InTaO4 [Cmmm]
functional: r²SCAN+D3(BJ)-ATM
calculated smallest direct gap: 3.062 eV